First-principles data

We ran r²SCAN on the 119Sn Mössbauer spectrum of Rh3PtSn2 [Pmc21] and found that its average Mössbauer isomer shift (IS) referenced to CaSnO$_3$ or SnO$_2$ is 1.36 mm/s.
When recoil-free γ-ray resonance absorption by tin-119 in monoclinic Sn$_4$SbSeS$_2$ [P2/m] is calculated with r2SCAN+rVV10, the average Mössbauer isomer shift (IS) referenced to CaSnO$_3$ or SnO$_2$ is 3.34 mm/s.
We ran r²SCAN on recoil-free γ-ray resonance absorption by tin-119 in monoclinic Sn$_4$PtCa [P2$_1$/m] and found that its average Mössbauer isomer shift (IS) referenced to CaSnO$_3$ or SnO$_2$ is 2.34 mm/s.
When the 119Sn Mössbauer spectrum of Ni12Sn3Si [P4/mmm] is calculated with r²SCAN, the average Mössbauer isomer shift (IS) referenced to CaSnO$_3$ or SnO$_2$ is 1.42 mm/s.
We ran r2SCAN+rVV10 on the 119Sn Mössbauer spectrum of BaSn3S6 [P21/m] and found that its average Mössbauer isomer shift (IS) referenced to CaSnO$_3$ or SnO$_2$ is 1.99 mm/s.
When recoil-free γ-ray resonance absorption by tin-119 in orthorhombic Sn$_2$ScY [Pmc2$_1$] is calculated with r²SCAN, the average Mössbauer isomer shift (IS) referenced to CaSnO$_3$ or SnO$_2$ is 1.88 mm/s.
When recoil-free γ-ray resonance absorption by tin-119 in monoclinic Sn$_3$PdMg [C2/m] is calculated with r²SCAN, the average Mössbauer isomer shift (IS) referenced to CaSnO$_3$ or SnO$_2$ is 2.41 mm/s.
We ran r²SCAN on recoil-free γ-ray resonance absorption by tin-119 in monoclinic Sn$_2$RuSc$_2$ [C2/m] and found that its average Mössbauer isomer shift (IS) referenced to CaSnO$_3$ or SnO$_2$ is 1.77 mm/s.
We ran r²SCAN on recoil-free γ-ray resonance absorption by tin-119 in hexagonal Sn$_7$Mg$_{12}$Sr$_2$ [P$\bar{6}$] and found that its average Mössbauer isomer shift (IS) referenced to CaSnO$_3$ or SnO$_2$ is 1.83 mm/s.
When the 119Sn Mössbauer spectrum of Y8Sn5Ge [I-4] is calculated with r²SCAN, the average Mössbauer isomer shift (IS) referenced to CaSnO$_3$ or SnO$_2$ is 1.83 mm/s.
We ran r²SCAN on recoil-free γ-ray resonance absorption by tin-119 in orthorhombic Sn$_5$AsP$_4$ [Immm] and found that its average Mössbauer isomer shift (IS) referenced to CaSnO$_3$ or SnO$_2$ is 2.45 mm/s.
We ran r²SCAN on recoil-free γ-ray resonance absorption by tin-119 in tetragonal Sn$_2$AgPtBa [P4/nmm] and found that its average Mössbauer isomer shift (IS) referenced to CaSnO$_3$ or SnO$_2$ is 1.90 mm/s.
We ran r2SCAN+rVV10 on the 119Sn Mössbauer spectrum of SnI2 [C2/m] and found that its average Mössbauer isomer shift (IS) referenced to CaSnO$_3$ or SnO$_2$ is 3.92 mm/s.
When the 119Sn Mössbauer spectrum of La3Ga2Sn3 [Cmcm] is calculated with r²SCAN, the average Mössbauer isomer shift (IS) referenced to CaSnO$_3$ or SnO$_2$ is 2.04 mm/s.
We ran r²SCAN on recoil-free γ-ray resonance absorption by tin-119 in tetragonal Sn$_2$ZnNiLa [P4/nmm] and found that its average Mössbauer isomer shift (IS) referenced to CaSnO$_3$ or SnO$_2$ is 1.75 mm/s.
We ran r²SCAN on recoil-free γ-ray resonance absorption by tin-119 in orthorhombic Sn$_6$Rh$_6$Sr [Immm] and found that its average Mössbauer isomer shift (IS) referenced to CaSnO$_3$ or SnO$_2$ is 1.77 mm/s.
We ran r2SCAN+rVV10 on recoil-free γ-ray resonance absorption by tin-119 in tetragonal Sn$_5$AuSe$_4$ [I4/mmm] and found that its average Mössbauer isomer shift (IS) referenced to CaSnO$_3$ or SnO$_2$ is 3.34 mm/s.
We ran r²SCAN on recoil-free γ-ray resonance absorption by tin-119 in orthorhombic SnSr$_6$Ge$_2$ [Immm] and found that its average Mössbauer isomer shift (IS) referenced to CaSnO$_3$ or SnO$_2$ is 1.98 mm/s.
When recoil-free γ-ray resonance absorption by tin-119 in tetragonal Sn$_4$Cu$_3$NiSr$_2$ [P$\bar{4}$m2] is calculated with r²SCAN, the average Mössbauer isomer shift (IS) referenced to CaSnO$_3$ or SnO$_2$ is 1.91 mm/s.
We ran r²SCAN on the 119Sn Mössbauer spectrum of La2AgAu3Sn4 [P-4m2] and found that its average Mössbauer isomer shift (IS) referenced to CaSnO$_3$ or SnO$_2$ is 1.90 mm/s.
When recoil-free γ-ray resonance absorption by tin-119 in orthorhombic Sn$_{11}$Ca$_7$Li$_5$ [Cmcm] is calculated with r²SCAN, the average Mössbauer isomer shift (IS) referenced to CaSnO$_3$ or SnO$_2$ is 2.06 mm/s.
We ran r²SCAN on recoil-free γ-ray resonance absorption by tin-119 in Remeika phase Sn$_{13}$Rh$_4$Sr$_3$ and found that its average Mössbauer isomer shift (IS) referenced to CaSnO$_3$ or SnO$_2$ is 2.24 mm/s.
We ran r²SCAN on the 119Sn Mössbauer spectrum of Ba4AlSn3 [Pmm2] and found that its average Mössbauer isomer shift (IS) referenced to CaSnO$_3$ or SnO$_2$ is 1.98 mm/s.
When recoil-free γ-ray resonance absorption by tin-119 in orthorhombic Sn$_2$InCuSe$_5$ [Cmc2$_1$] is calculated with r2SCAN+rVV10, the average Mössbauer isomer shift (IS) referenced to CaSnO$_3$ or SnO$_2$ is 2.80 mm/s.
We ran r²SCAN on the 119Sn Mössbauer spectrum of AgInSn2 [R3m] and found that its average Mössbauer isomer shift (IS) referenced to CaSnO$_3$ or SnO$_2$ is 2.55 mm/s.
When recoil-free γ-ray resonance absorption by tin-119 in trigonal Sn$_4$SbTe$_7$ [P$\bar{3}$m1] is calculated with r2SCAN+rVV10, the average Mössbauer isomer shift (IS) referenced to CaSnO$_3$ or SnO$_2$ is 2.76 mm/s.
When the 119Sn Mössbauer spectrum of BaSnO3 [C2/c] is calculated with r²SCAN, the average Mössbauer isomer shift (IS) referenced to CaSnO$_3$ or SnO$_2$ is 0.30 mm/s.
When recoil-free γ-ray resonance absorption by tin-119 in monoclinic Sn$_4$BiTeSe$_2$ [P2/m] is calculated with r2SCAN+rVV10, the average Mössbauer isomer shift (IS) referenced to CaSnO$_3$ or SnO$_2$ is 3.26 mm/s.
When recoil-free γ-ray resonance absorption by tin-119 in orthorhombic Sn$_6$Au$_4$K [Fddd] is calculated with r²SCAN, the average Mössbauer isomer shift (IS) referenced to CaSnO$_3$ or SnO$_2$ is 2.41 mm/s.
We ran r²SCAN on recoil-free γ-ray resonance absorption by tin-119 in tetragonal Sn$_2$Cu$_2$Th [P4/nmm] and found that its average Mössbauer isomer shift (IS) referenced to CaSnO$_3$ or SnO$_2$ is 1.72 mm/s.
We ran r²SCAN on the 119Sn Mössbauer spectrum of TmZnSn2 [P4/nmm] and found that its average Mössbauer isomer shift (IS) referenced to CaSnO$_3$ or SnO$_2$ is 2.12 mm/s.
We ran r²SCAN on recoil-free γ-ray resonance absorption by tin-119 in orthorhombic Sn$_3$Ni$_2$Mg$_3$ [Cmcm] and found that its average Mössbauer isomer shift (IS) referenced to CaSnO$_3$ or SnO$_2$ is 1.89 mm/s.